Simulation summary

Calculations on Mn1 O6 Sr2 Ti1 in Fm-3m with r2SCAN+U shifted to the HSE06 gap yield a n_∞ of 2.34, an ε_inf of 5.48, a real refractive index (589 nm) of 2.48, an optical absorption edge at 1 μm⁻¹ (direct transitions only) of 3.16 eV, a calculated onset–gap separation (E_onset − E_gap) of 0.49 eV and an optical absorption edge at 10 μm⁻¹ (direct transitions only) of 3.42 eV.